DFT results

## orthorhombic ordered Ga0.5Al0.5Sb (space group No. 46)
DFT-PBE results
remark: doubtful: the gap is so narrow that the bands may be inverted
hole effective mass (harmonic mean over directions): 0.051 m_0

## TaHfMoC3 (space group P3m1)
DFT-r2SCAN results
enthalpy of formation: -0.6 eV/atom